First-principles data

WC predicts that K5AgO2Se (P4/mmm) has an atomic volume of 28 Å³/atom. r2SCAN gives Ti3MoPd2 (P-3m1) (under 16 GPa pressure) an atomic volume of 14 Å³/atom. GLLB-SC predicts that Al2PSb (I-42d) (-0.8% uniaxial strain parallel to [100]) has a direction-averaged hole mass m_h (harmonic mean) of 0.411 mₑ. r2SCAN50 gives K2AgCuTe2 (P-6m2) a calculated electronic band gap of 3.8 eV.